Q: What does r2SCAN+rVV10 give for Ge_Mo point defect in suspended monolayer 2H-MoS$_2$ (remark: a lower bound, as the guest's own compounds aren't counted; not checked against measurements)?
A: The E$_f$ (q = 0, Mo-rich, μ_Ge = μ(diamond-structure Ge)) is 5.39 eV and the E$_f$ (q = 0, S-rich, μ_Ge = μ(diamond-structure Ge)) is 2.62 eV.

Q: What does rev-vdW-DF2 give for tellurium adatom on a free-standing trigonal-prismatic (2H) WS$_2$ monolayer (remark: not checked against measurements)?
A: The ΔE$_f$ (q = 0, solid Te reference) is 1.57 eV.